crystal  space group  case  functional  remark  result
potassium lithium arsenide KLi2As  R-3m, no. 166  constrained to the KLi2P lattice  r2SCAN0  -  theoretical minimum direct band gap 1.927 eV
lithium scandium platinum silicide LiScPtSi  F-43m, no. 216  -  PBEsol  doubtful  CBM effective mass 0.90 m₀
SrHfP2O8  C2/m, no. 12  -  PBEsol  -  Debye temperature (elastic) 415.2 K
ZrS2 (zirconium disulphide)  P6_3mc, no. 186  -  rev-vdW-DF2  -  mean atomic volume 23 Å^3/atom
InAl4SbAs4  R3m, no. 160  (11-20)-plane biaxial strain: +0.5%  r2SCAN  -  mean atomic volume 25 Å^3/atom
NaCdBi intermetallic  F-43m, no. 216  -  PBEsol  -  bulk modulus B0 32 GPa
HgGa4As4Se  R3m, no. 160  -  PBEsol  -  lowest ω_opt(Γ) (< 0 if imaginary) 23.37 cm⁻¹; lattice thermal conductivity perpendicular to the c axis at 300 K 5.290 W/m·K
Nb3Ru4Ir intermetallic  I4/mmm, no. 139  -  r2SCAN+SOC  -  mean atomic volume 15 Å^3/atom
HfSc3Pd2Au6 intermetallic  I4mm, no. 107  -  r2SCAN  -  theoretical density 13.18 g/cm^3; average distance from each atom to its closest neighbor 2.843 Å; lattice parameter along the a axis 4.968 Å; c 17.43 Å; average distance from Sc to its 10 nearest neighbors 2.878 Å; average distance from Hf to its 10 nearest neighbors 2.877 Å
TiSn3SSe7  P3m1, no. 156  -  r2SCAN+D3(BJ)  -  mean atomic volume 25 Å^3/atom
Hf4CB3  P4/mmm  -  MACE-MPA-0 (machine-learned potential)  -  lowest ω_opt(Γ) (< 0 if imaginary) 73.22 cm⁻¹
ZnGeAs2 (zinc germanium diarsenide)  R3m, no. 160  -  v2-sregTM  -  DOS near EF (about ±0.2 eV) 0.141 states/eV per atom
SrGa2O4 (strontium gallate)  C2, no. 5  constrained to the SrAl2O4 lattice  PBEsol  without LO-TO splitting  maximum zone-center phonon frequency (no LO-TO splitting) 775 cm⁻¹
LaMn2AlGaC  P4mm, no. 99  -  HSE06  -  DOS near EF (about ±0.4 eV) 0.358 states/eV per atom; spin polarization P close to the Fermi level -3.58 %; maximum local spin moment 3.463 Bohr magnetons
tin germanide SnGe  P6_3mc, no. 186  -1% axial strain in the [0001] direction  LDA  -  DOS near EF (about ±0.2 eV) 0.044 states/eV per atom
cesium lithium aluminum chloride Cs2LiAlCl6  Fm-3m, no. 225  1 GPa  WC  -  mean atomic volume 24 Å^3/atom